Computed values

With r²SCAN+rVV10, we obtain for one F atom on free-standing graphene with a divacancy rebuilt as three pentagons and three heptagons (remark: r2SCAN+rVV10 missed the one such barrier measured; bonds of the sheet break open) an energy relative to the free atom (at the transition state for passing through) of 1.34 eV, an energy relative to ½ F2 (at the transition state for passing through) of 2.18 eV and an energy relative to an adatom on the pristine sheet (at the transition state for passing through) of 2.85 eV.

With RPBE on r²SCAN+rVV10 geometries, we obtain for lone niobium atom on a free-standing one-layer InSe membrane with one missing Se atom in the top face (remark: the same calculation in r2SCAN+rVV10 missed its lab check; the highest hop lies on one face, not in the crossing) an energy relative to the free atom (at the transition state for passing through) of -2.43 eV and an energy relative to an adatom on the pristine sheet (at the transition state for passing through) of 0.01 eV.

Calculations on a single Nb atom on free-standing 1H-MoS2 monolayer with a double O_S substitution at one S column with HSE06+rVV10 on r²SCAN+rVV10 geometries (remark: the same calculation in r2SCAN+rVV10 missed its lab check) yield an energy relative to the free atom (at the transition state for passing through) of -1.88 eV and an energy relative to an adatom on the pristine sheet (at the transition state for passing through) of 0.81 eV.

With RPBE on r²SCAN+rVV10 geometries, we obtain for one Zr atom on free-standing monolayer 1H-MoS2 with Re in place of one Mo (remark: the same calculation in r2SCAN+rVV10 missed its lab check) an energy relative to the free atom (at the transition state for passing through) of -0.87 eV and an energy relative to an adatom on the pristine sheet (at the transition state for passing through) of 1.65 eV.

Calculations on single N atom + free-standing monolayer h-BN with a 6-atom, one-ring pore and 6 rim atoms each terminated by one H with RPBE-D3(0) on r²SCAN+rVV10 geometries (remark: r2SCAN+rVV10 missed the one such barrier measured; changing places with one of the sheet's atoms may be far easier; partly strain, at r2SCAN+rVV10's lattice constant) yield an energy relative to the free atom (at the transition state for passing through) of 0.46 eV, an energy relative to ½ N2 (at the transition state for passing through) of 5.49 eV and an energy relative to an adatom on the pristine sheet (at the transition state for passing through) of 0.88 eV.

With RPBE on r²SCAN+rVV10 geometries, we obtain for one Cd adatom on free-standing monolayer 1T-PtSe2 with one Pt vacancy (remark: the same calculation in r2SCAN+rVV10 missed its lab check; may not be converged) an energy relative to the free atom (at the transition state for passing through) of 0.73 eV and an energy relative to an adatom on the pristine sheet (at the transition state for passing through) of 0.32 eV.

With r²SCAN+rVV10, we obtain for one Cl guest atom on free-standing monolayer h-BN containing a four-atom pore (one N site and its three neighbours) whose 6 rim atoms each bear one H (remark: not checked against measurements; roughly relaxed, and needn't be a minimum or a saddle) an energy relative to the free atom (held at the neck of the widest channel) of 0.46 eV.

With RPBE-D3(0) on r²SCAN+rVV10 geometries, we obtain for one F atom on free-standing pristine monolayer 1H-WSe2 (remark: r2SCAN+rVV10 missed the one such barrier measured; partly strain, at r2SCAN+rVV10's lattice constant) an energy relative to the free atom (at the transition state for passing through) of 1.77 eV and an energy relative to ½ F2 (at the transition state for passing through) of 2.75 eV.

Calculations on an isolated B atom on free-standing pristine single-layer 1H-WS2 with RPBE-D3(0) on r²SCAN+rVV10 geometries (remark: r2SCAN+rVV10 missed the one such barrier measured; bonds of the sheet break open; partly strain, at r2SCAN+rVV10's lattice constant) yield an energy relative to the free atom (at the transition state for passing through) of -1.46 eV.

With rev-vdW-DF2 on r²SCAN+rVV10 geometries, we obtain for one Br atom on free-standing monolayer H-phase MoS2 with the closest cross-face pair of S vacancies (remark: r2SCAN+rVV10 missed the one such barrier measured; bonds of the sheet break open; new bonds form within the sheet; partly strain, at r2SCAN+rVV10's lattice constant) an energy relative to the free atom (at the transition state for passing through) of 0.82 eV, an energy relative to ½ Br2 (at the transition state for passing through) of 2.06 eV and an energy relative to an adatom on the pristine sheet (at the transition state for passing through) of 1.65 eV.

With RPBE-D3(0) on r²SCAN+rVV10 geometries, we obtain for one C atom on free-standing graphene with a six-atom hole (one ring) whose 6 rim atoms each carry one H (remark: r2SCAN+rVV10 missed the one such barrier measured; changing places with one of the sheet's atoms may be far easier; partly strain, at r2SCAN+rVV10's lattice constant) an energy relative to the free atom (at the transition state for passing through) of -2.07 eV and an energy relative to an adatom on the pristine sheet (at the transition state for passing through) of -0.94 eV.

With HSE06-D3(BJ) on r²SCAN+rVV10 geometries, we obtain for one F atom on free-standing monolayer 1H-WS2 with one S vacancy in the upper face (remark: r2SCAN+rVV10 missed the one such barrier measured; bonds of the sheet break open; partly strain, at r2SCAN+rVV10's lattice constant) an energy relative to the free atom (at the transition state for passing through) of 2.48 eV, an energy relative to ½ F2 (at the transition state for passing through) of 3.24 eV and an energy relative to an adatom on the pristine sheet (at the transition state for passing through) of 3.52 eV.

With r²SCAN+rVV10, we obtain for one hafnium atom on an unsupported 1H-WSe2 monolayer with two neighbouring columns of selenium removed (remark: this method missed its lab check) an energy relative to the free atom (at the transition state for passing through) of -5.17 eV, an energy relative to bulk Hf (at the transition state for passing through) of 1.52 eV and an energy relative to an adatom on the pristine sheet (at the transition state for passing through) of -3.39 eV.

Calculations on one B atom on free-standing monolayer 1H-MoS2 with O in place of one S of the upper face with r²SCAN+rVV10 (remark: r2SCAN+rVV10 missed the one such barrier measured; bonds of the sheet break open) yield an energy relative to the free atom (at the transition state for passing through) of -1.59 eV and an energy relative to an adatom on the pristine sheet (at the transition state for passing through) of 1.21 eV.

With RPBE on r²SCAN+rVV10 geometries, we obtain for single zirconium adatom on suspended monolayer PtS2 (1T polytype) without defects (remark: the same calculation in r2SCAN+rVV10 missed its lab check; may not be converged) an energy relative to the free atom (at the transition state for passing through) of -4.37 eV.